DFT results

α-cristobalite SiO2(101) terminated by 4.9 non-geminal single silanol groups per nm², reaction O-Ni(acac)* + H2O + H2O → O-Ni(OH)* + Hacac + H2O (co-reactant's ligand exchange; following O-H* + Ni(acac)2 → O-Ni(acac)* + Hacac; the grafted Ni is bonded to one O and one OH of the surface), 1.63 nm² slab cell
functional: HSE06-D3(BJ)//r2SCAN+rVV10
remark: r2SCAN+rVV10 missed its lab check on barriers; no saddle was found
activation barrier (from the adsorbed state): 2.63 eV